DFT results

compound, system, theory, remark, transition level above valence band (0/-1) [eV], transition level below conduction band (0/-1) [eV]
silicon (Si), "pair made of an Al substitutional and an Au substitutional (AlSi–AuSi), overall spin moment 2 μB when the defect charge is 0, 1 μB when it is -1", r²SCAN, the spin is unsure; this method missed its lab check, 0.42, 0.36